Compound, Space group, System, experimental value, Theory, Remark, Result
third intermediate in the aqueous cleavage of the Si-Si bond of Si(SiH3)F2-SiH3 (a cluster model of silicon) by HF2⁻, -, "3 further explicit waters, etchant at 1 mol/L, associative path; at this point: with the bond broken and a new group on the center", -, B3LYP-D4/C-PCM, -, Si-Si distance (bond to the leaving group) 5.186 Å
Cr3Si-type AlMo3, -, r2SCAN-relaxed structure, -, HSE06 + Boltzmann transport with a constant mean free path, not checked against measurements, "transverse orbital magnetoresistance Δρ/ρ (averaged over three axes, with field times mean free path at 100 T nm) 1.6 %; transverse orbital magnetoresistance Δρ/ρ (averaged over three axes, with field times mean free path at 1000 T nm) 33 %; longitudinal orbital magnetoresistance Δρ/ρ (averaged over three axes, with field times mean free path at 100 T nm) 0.46 %; longitudinal orbital magnetoresistance Δρ/ρ (averaged over three axes, with field times mean free path at 1000 T nm) 3.6 %"
4H-SiC, P63mc, "interstitial C next to interstitial O, 4H polytype, charge +1, spin 1/2, about Cs symmetry, nucleus: O with 1 C at 1.46 Å and 2 Si at 1.67 to 1.74 Å, part of the defect, 2.18 Å from the atom with the most spin", -, HSE06, -, principal ¹⁷O hyperfine value (smallest in size) 1.62 MHz; principal ¹⁷O hyperfine value (middle in size) 2.73 MHz; principal ¹⁷O hyperfine value (largest in size) 2.84 MHz; core-polarization part of the isotropic ¹⁷O hyperfine coupling -0.15 MHz
wurtzite Al0.75Sc0.25N with In on 4.17% of the cation sites, -, "stress-free, one quasi-random Al34Sc12In2N48 cell, uniform polarization reversal through the layered hexagonal structure", -, r2SCAN+rVV10, not checked against measurements, "switching barrier 143.1 meV per formula unit; energy of the reversed state relative to the start, with the dopants left in place 7.0 meV per formula unit; spontaneous polarization (half the charge switched along c) 117.4 μC/cm²"
reactant complex of the gas-phase abstraction Ru(chd)(CO)3 + H → Ru(cyclo[CH2CHCHCHCHCH])(CO)3 + H2, -, "doublet; chd: 1,3-cyclohexadiene", -, ωB97X-D3(BJ), -, entropy at 298 K and 1 bar relative to the separated reactants -76.9 J/(mol K); Ru-H distance (additional bond between the two reactants) 1.62 Å; Ru-H Mayer bond order (additional bond between the two reactants) 0.84; total Hirshfeld charge on the first reactant's atoms 0.10 e; net spin population on the first reactant's atoms 0.99
Σ3 (774)/(558) [1-10] asymmetric tilt GB in bcc Nb, -, -, -, r2SCAN, may depend on the cell's size, "radius of the largest interstitial hole, to the nearest nucleus 2.13 Å"
gaseous TaBr2⁻, -, "triplet, anion of: tantalum dibromide", -, ωB97X-D3(BJ), a ground state's spin is unsure, Ta-Br distance (center to ligand) 2.490 Å; Br-Ta-Br angle 180 degrees
an isolated pair of neutral Al and Mn atoms, -, "lowest electronic state found, relative to the separate atoms", -, scalar-relativistic CCSD(T), not checked against measurements, interaction energy (0.15 Å apart) 11079.1 eV; interaction energy (0.2 Å apart) 6324.4 eV; interaction energy (0.25 Å apart) 4014.2 eV; interaction energy (0.3 Å apart) 2704.5 eV; interaction energy (0.35 Å apart) 1826.0 eV; interaction energy (0.4 Å apart) 1267.9 eV
H-terminated Si(110), -, "reaction GeCl4(g) + H* → GeCl3* + HCl(g) (exchange with a surface group; the two bonds swap partners) at a surface Si atom, periodic cell with a 1.25 nm² cross section", -, transition-state theory on HSE06-D3(BJ)//r2SCAN+rVV10 with a ωB97M-V cluster correction, not checked against measurements, "log10 of the rate constant of crossing the barrier in s⁻¹ (from the adsorbed state, 800 °C) 0.8; log10 of the rate constant of crossing the barrier in s⁻¹ (from the adsorbed state, 1000 °C) 2.8"
gaseous Mo(NtBu)Me, -, name: (tert-butylimido)(methyl)molybdenum, -, binary-encounter-Bethe (BEB) theory on Hartree-Fock orbitals with an ωB97M-V threshold, not checked against measurements; Hartree-Fock's electronic state may differ from DFT's, total electron-impact ionization cross section at 8 eV 0.118 Å²; total electron-impact ionization cross section at 10 eV 0.541 Å²; total electron-impact ionization cross section at 12 eV 1.36 Å²; total electron-impact ionization cross section at 15 eV 3.31 Å²; total electron-impact ionization cross section at 20 eV 7.87 Å²; total electron-impact ionization cross section at 30 eV 14.3 Å²
gas-phase dissociative attachment (e + TaF4(OH) → OH⁻ + TaF4), -, -, -, PBE0-D3(BJ)//ωB97X-D3(BJ), not checked against measurements, thermochemical threshold energy at 0 K 3.31 eV
Mo, Im-3m, "(701) surface, unreconstructed, vicinal to (100)", Mo (Im-3m): mean surface energy 1.96 J/m² (at melting point), r2SCAN+rVV10 on rescaled PBEsol geometries, not checked against measurements, surface energy 3.82 J/m2
gas-phase protolysis MoOCl4 + (CH3)2NNH2 → MoO(CH3N(CH3)NH)Cl3 + HCl, -, -, -, ωB97X-D3(BJ), -, Mo-N distance (new bond in the first product) 1.96 Å; Mo-N Mayer bond order (new bond in the first product) 1.45; Hirshfeld charge on the Mo in the first product 0.76 e; H-Cl distance (new bond in the second product) 1.28 Å; H-Cl Mayer bond order (new bond in the second product) 0.99
wurtzite AlN with Dy on 16.7% of the cation sites, -, "stress-free, one quasi-random Al40Dy8N48 cell", -, PBEsol, -, longitudinal sound speed along c at open circuit 8.11 km/s
bixbyite In2O3, Ia-3, "Al on In's site, charge +1, spin 1/2, on the In site with 6 O at a mean 2.19 Å, about C2 symmetry, nucleus: In with 6 O at 2.16 to 2.33 Å, 2.33 Å from the atom with the most spin, mean of 2 alike", -, DD-PBE0 on HSE06 geometries, -, quadrupole coupling eQVzz/h of ¹¹⁵In 180 MHz; net spin on the atom (in its Voronoi cell) -0.004 electrons
"Ru(0001), with a quarter layer of O in hcp hollows (2×2)", -, "surface Ru atom (bonded to 9 Ru, and to O and C of the adsorbate; 1.2 Å below the adsorbate-free surface's top heavy atom; one of 3 alike) beside intact adsorbed W(CO)6, coverage 0.99 per nm²", -, r2SCAN+rVV10, "at best metastable, as a reacted form is lower", shortest bond length Ru-Ru 2.55 Å; longest bond length Ru-Ru 2.75 Å; bond length Ru-O (to the adsorbate) 2.11 Å; bond length Ru-C (to the adsorbate) 2.17 Å
Ge dangling bond with two Ge and one O back bonds near the Ge(001)/GeO2 interface, -, "0.9 Å into the Ge from interface 1, total charge 0, reaction: Ge• + H2 → Ge-H + H", -, HSE06 + transition-state theory with a kT/h prefactor, "one path at one site in one model; the released atom ends up bonded, not free; not checked against measurements", log10 of the zero-point-corrected forward rate per second (at 125 °C) -1.9; log10 of the zero-point-corrected forward rate per second (at 400 °C) 4.4
"slab of GaN(0001) passivated with NH2 on ¾ of its uppermost Ga atoms and NH3 on the remaining ¼, after one-for-one replacement of NH2 by F to a coverage of 2.9 F/nm²", -, lateral cell area of 1.05 nm², -, r2SCAN+rVV10, the polar slab has an unscreened field, mean Bader charge (added F bonded to 1 Ga) -0.79 e; mean F-Ga bond length (added F bonded to 1 Ga) 1.831 Å
gas-phase dissociative ionization e⁻ + GeH(NMe2) → Ge(NMe2)⁺ + H + 2 e⁻, -, -, -, ωB97M-V//ωB97X-D3(BJ), not checked against measurements, thermochemical threshold energy at 0 K 9.34 eV
H-terminated AlN(0001), -, "reaction Ga(CH3)3(g) + H* → Ga(CH3)2* + CH4(g) (exchange with a surface group; the molecule's C atom bonds to the surface group's H atom, and the rest of the molecule stays on the surface) at a surface Al atom, H coverage of 3/4 monolayer, surface supercell of 1.00 nm²", -, HSE06-D3(BJ)//r2SCAN+rVV10, not checked against measurements; other bonds change too, activation barrier (from the start of the path) 3.02 eV; transition-state energy (relative to the separated reactants) 0.93 eV
rhombohedral perovskite lanthanum aluminum oxide, -, Ti_i defect, -, r2SCAN, -, Bader charge of the Ti atom (defect charge +1) 1.27 e; Bader charge of the Ti atom (defect charge 0) 1.15 e
(CH3)3CNH2* → (CH3)3CNH* + H* on the Si-terminated (10-11) surface of hexagonal MoSi2, -, -, -, rev-vdW-DF2, not checked against measurements, reaction energy (each species adsorbed separately) -0.55 eV
SnLuLi, "P6_3mc, hexagonal", r2SCAN-relaxed structure, -, r2SCAN + SOC + Boltzmann transport with a constant relaxation time, the same calculation in r2SCAN missed its lab check on Hall coefficients for a constant mean free path; a component's sign depends on the scattering that is assumed, ordinary weak-field Hall coefficient at 295 K (negative if electron-like) (field along a) 3.02 ×10⁻¹⁰ m³/C; ordinary weak-field Hall coefficient at 295 K (negative if electron-like) (field along c) 11.0 ×10⁻¹⁰ m³/C; ordinary weak-field Hall coefficient at 295 K (negative if electron-like) (averaged over directions) 5.68 ×10⁻¹⁰ m³/C
bare W(110) versus amorphous Si3N4 with 4.3 NH2 and 4.3 NH per nm², -, "initial uptake of (tert-butylimido)tris(dimethylamido)tantalum after the inhibitor aniline (100 Pa; a layer with a one-molecule gap in each cell wherever it stays), precursor at 10 Pa", -, transition-state theory on rev-vdW-DF2//r2SCAN+rVV10 (no better than guessing on published processes), "this method missed its lab check on sticking probabilities; first steps on ideal surfaces, not a film's selectivity; one patch of a glass that a learned potential made; the slab has a lower form; this approach missed its lab check on selectivity; uptake on W(110) may be too high", log10 of the uptake rate on W(110) over that on Si3N4 (150 °C) 3.4